{"formula": "O vacancy with added H near the amorphous La2O3/amorphous SiO2 interface", "case": "0.5 Å into the amorphous La2O3 from interface 1", "xc": "HSE06 hybrid DFT", "remark": "one site in one model; the defect moves or rebonds away from this site; a lower state of another sort isn't counted; a lower structure may be missing; the passivant doesn't stay bonded at the defect; a nearby site is lower; includes a wider rearrangement of the stack; an unsure charge correction; not checked against measurements", "H dissociation energy to interstitial H 3.5 Å into a-SiO2, EF at the VBM of a-La2O3 [eV]": 0.60}